Formula; Space group; Theory; Result
FrHg; Cmcm; r2SCAN; "Hg–Hg nearest-neighbor distance 3.07 Å; nearest-neighbour Fr–Hg distance 3.97 Å"
TaVCrRu; F-43m; r2SCAN; "plasma energy 3.38 eV; rms electron group velocity at EF 4.28 ×10⁵ m/s; ρλ 20.4 ×10⁻¹⁶ Ω m²"
ScCu8Zn4; I4/mmm; r2SCAN; "width of the photon-energy range with hyperbolic dispersion 0.00 eV; mean interband ε″ (800–2500 nm) 54"
Na2Np2O7; C2/m; r2SCAN+U; "mean atoms-in-molecules (AIM) basin volume for Na 8.8 Å³; mean atoms-in-molecules (AIM) basin volume for Np 14.3 Å³; mean atoms-in-molecules (AIM) basin volume for O 15.7 Å³"
Sc3PdSe; Cmcm; r2SCAN; "Se-site Vzz 1.52 ×10²¹ V/m²; electric field gradient asymmetry η at the selenium nucleus 0.28"
AgAuZn4; F-43m; r2SCAN; DOS at EF with SOC 0.16 per eV per atom
C28H28O2P2; P-1; r2SCAN+rVV10; "distance to the convex hull 129 meV atom⁻¹; E_coh 5.03 eV/atom; calculated density 1.37 g/cm^3"
Na2CaUSe4; P2/m; r2SCAN+rVV10; computed energy band gap 0.50 eV